AlF$_{6}$Ni (space group R$\bar{3}$) was studied in r2SCAN meta-GGA, where its volume equals 10.8 Å³/atom.

Within DFT (PBEsol), Pt$_{7}$Rh (space group Fm$\bar{3}$m) (same cell size and shape as RhLi$_{7}$) is found to have a mean distance to the nearest neighbour of 2.778 Å and a mean distance from the Pt site to its 12 nearest neighbours of 2.778 Å.